Calculated properties

Sr3Ni4Cu4 (I-42m), Au substituting for Cu, 1 in 12 by optB88-vdW (remark: doubtful: it includes the strain energy of another functional's geometry) -> substitutional energy -0.92 eV
monoclinic sodium nickel oxide (NaNiO2) (#14), (010) slab, film thickness 13.5 Å by r²SCAN+rVV10 -> total magnetic moment per atom 0.25 Bohr magnetons per atom
YCd2SbO6 (R3), neutral Y vacancy, 40-atom cell by DFT-HSE06 -> calculated largest energy gap near the Fermi level 2.217 eV, calculated electronic gap between occupied and empty levels 0.440 eV, cell spin magnetic moment 3 Bohr magnetons, maximum site-projected spin moment 0.447 Bohr magnetons
tetragonal Ti4VN4 (#87) by DFT-PBEsol -> elastic constant C33 542.2 GPa, elastic constant C44 141.4 GPa, VRH Poisson's ratio 0.235, longitudinal wave velocity of the polycrystalline aggregate 9.280 km/s, vt (polycrystal) 5.459 km/s, ΘD (elastic) 836.6 K
GdVO4 (I41/amd), Ag substituting for V, 1 in 6 by RS-DDH -> calculated electronic gap between occupied and empty levels 2.041 eV, cell spin magnetic moment 44 Bohr magnetons, maximum site-projected spin moment 6.943 Bohr magnetons
hexagonal Sc3Cu4Si2 (#189), neutral Cu-on-Si antisite, supercell of 27 atoms by rev-vdW-DF2 -> density of states within about 0.4 eV of the Fermi energy 0.616 states/eV per atom
(11-20)-oriented rhombohedral Ni2CuAl4 surface (#166), film thickness 8.1 Å by DFT-PBEsol -> density of states within about 0.2 eV of the Fermi energy 0.465 states/eV per atom
(010)-oriented monoclinic InAl2P2As surface (#8), film thickness 10.0 Å by HSEsol -> conduction band minimum below the vacuum level 4.27 eV
tetragonal ScPd7P2 (#139) by mBEEF -> density of states within about 0.4 eV of the Fermi energy 0.353 states/eV per atom
tetragonal W2Al5 (#127), neutral Al-on-W antisite, 42-atom cell, W-rich growth conditions by PET-OMat-S (machine-learned potential) -> defect formation enthalpy ΔHf 0.40 eV
rhombohedral yttrium scandate (YScO3) (#148), (10-11) slab, film thickness 13.6 Å by HSE03+SOC -> calculated direct band gap 4.233 eV
trigonal SrAl2Ge2O8 (#147) by SevenNet-l3i5 (machine-learned potential) -> elastic constant C44 27.32 GPa, VRH Poisson's ratio 0.313, longitudinal wave velocity of the polycrystalline aggregate 6.014 km/s, vt (polycrystal) 3.140 km/s, ΘD (elastic) 423.1 K